| Compound | Space group | Case | Theory | Remark | Result |
|---|---|---|---|---|---|
| gaseous AuI2 | - | name: gold diiodide | ωB97M-V//ωB97X-D3(BJ) | not checked against measurements | VIE 8.67 eV |
| gaseous ZnHPh | - | name: hydrido(phenyl)zinc | r²SCAN-D4//ωB97X-D3(BJ) | not checked against measurements; the ion is at best metastable | adiabatic EA -0.09 eV; anion vertical detachment energy 0.73 eV |
| polar orthorhombic (Pca21) Hf0.5Zr0.5O2 with Ga on 3.12% of the cation sites and F on 1.56% of the anion sites | - | stress-free, one quasi-random Zr16Hf15GaO63F cell, uniform polarization reversal with the polar and spacer layers swapping roles | r²SCAN+rVV10 | not checked against measurements | energy of the switched state referenced to the as-built state, dopants staying on the same sites 15.1 meV per formula unit; spontaneous polarization P_s (half the switched charge along c) 50.7 μC/cm2 |
| Al3Sc | Pm-3m | Sc on Al's site | r²SCAN + dilute-defect thermodynamics with r²SCAN vibrations | not checked against measurements | log10 c_eq (per lattice site) at 400 °C, stoichiometric composition -11.8; lg c_d at thermal equilibrium, 400 °C, +0.2 at.% Al off stoichiometry, c_d per lattice site -21.4; lg c_d at thermal equilibrium, 400 °C, +0.2 at.% Sc off stoichiometry, c_d per lattice site -2.7 |
| scission of the Al-N bond in [Al(OH)3-NH2]⁻ (a model cluster for AlN in alkaline media) by HF2⁻ in aqueous solution | - | 3 additional explicit H₂O, etchant at 1 mol L⁻¹, path starting with binding of the new group at the metal center | PBE0-D3(BJ)/SMD//B3LYP-D4 | this method missed its lab check; the change with temperature is unreliable; continuum solvation is poor at so high a charge; the metal has fewer neighbors than in many solids, so may react far more easily than its film; the metal may hold too few waters; ωB97M-V's barriers on metals are below measured ones | log10 of the pseudo-first-order Eyring rate constant per bond in s⁻¹ at 80 °C and 1 mol/L etchant 10.0 |
| O vacancy holding one H in amorphous In-Ga oxide (In:Ga = 1:1) | - | charge: +1, H–Ga bonds: 1.74 Å and 1.76 Å, nearest O to H: 2.65 Å | DFT-r2SCAN | a learned potential made the glass; this method's wavenumbers just missed their lab check | highest hydrogen mode frequency, harmonic 1351 1/cm; net charge on H by Bader partitioning -0.49 e |
| Σ19 (532)[-111] symmetric tilt grain boundary in rock-salt TiN | - | - | DFT-r2SCAN | - | r_max of interstitial sites (site centre to nearest nucleus) 1.99 Å |
| HfN | Fm-3m | W migration by the vacancy mechanism, on Hf's site, paired with a vacancy of Hf | RPBE on r²SCAN geometries | not checked against measurements | solute–vacancy binding energy (positive = attractive) 0.18 eV |
| monoclinic HfO2 | - | sulfur substitutional on oxygen (S_O), charge +1, spin 1/2, on the O site with 3 Hf at a mean 2.08 Å, about C1 symmetry, nucleus: O with 3 Hf at 2.06 to 2.15 Å, 3.0 Å from the atom with the most spin | r²SCAN on HSE06 geometries | this charge is never the stable one | quadrupolar coupling constant χ of oxygen-17 1.69 MHz; Voronoi spin population of the atom 0.028 electrons |
| aqueous conversion of [Fe(C2O4)(OH)(H2O)3] (octahedral, sextet, ligand bound by 2 carboxyl O) to [Fe(C2O4)(OH)(H2O)2] (trigonal bipyramidal, sextet, ligand bound by 2 carboxyl O) | - | balanced by liquid water; ligand, in any protonation state: oxalate | LC-ωPBE-D3(BJ)/SMD//B3LYP-D4 with no outer waters | not checked against measurements | standard ΔG at 25 °C 2.8 kJ/mol |
| Mo(110) (clean surface) | - | bis(ethylcyclopentadienyl)ruthenium adsorbed on a full inhibitor layer of butanethiol (bound by BuSH → C4H9S* + ½ H2; 5.9 per nm²), less one molecule per cell,, 1.54 nm² supercell | optB88-vdW//r²SCAN+rVV10 | not checked against measurements | energy of molecular adsorption, with negative values meaning bound -0.87 eV |
| amorphous indium-zinc oxide (1:3 In:Zn) | - | Zn atom (bonded to 3 O and 2 H; to 4 O without the defect; 1.70 Å from the defect) at an O vacancy holding two H (charge 0; as two H on metals; the missing O was bonded to 1 In and 3 Zn; nearest metals Zn at 1.9 Å, Zn at 2.1 Å, Zn at 2.2 Å, In at 2.3 Å and Zn at 3.0 Å) | HSE06 on r²SCAN geometries | such values missed their lab check; a learned potential made the glass | C_Q (e²qQ/h) of ⁶⁷Zn -18.7 MHz |